Calculated properties

crystal & symmetry & system & method & heat of solution of rhenium on the titanium sublattice [eV] & enthalpy of solution of Re substituting for Ti at the solubility limit [eV] & ΔV per Re-for-Ti substitution [Å3] \\
\hline
Ti$_3$B$_4$ & Immm & dilute Re solute & r2SCAN & -0.46 & 0.45 & -3.8 \\